DFT results

* HfZr2MoC4 [R3m], (11-20) surface, 4.8 Å film: r2SCAN+SOC electron work function 3.66 eV